Computed values

Calculations on cyclo[CCHCHCHCHCH] adsorbed on Si-terminated C54-TiSi2(111) precovered with 18.4 Si per nm² (supercell area of 1.36 nm²) with rev-vdW-DF2 (remark: the surface itself rearranges; the layer rearranges into a lower form than its reference; an adsorbed state may be short-lived; the layer is metastable) yield a shortest C–Si bond length between adsorbate and surface of 1.88 Å and a max. C-C bond length (adsorbate) of 1.41 Å.
With PBEsol, we obtain for rutile TiO2 with 1 La for Ti and 1 Cl for O in 8 formula units (lowest arrangement found, stress-free, space group Imm2, the ideal rutile cell's axes a ≤ b, single domain at 0 K and fixed strain) (remark: the same calculation in r2SCAN+rVV10 missed its lab check; a very soft mode makes the permittivity uncertain along one axis; the cell is polar, so this may be a frozen ferroelectric's response; undoped rutile TiO2 comes out much too soft) a smallest eigenvalue of the static dielectric tensor of 16.5, a middle principal value of the diagonalised static permittivity tensor of 39.5 and a largest principal static dielectric constant of 113.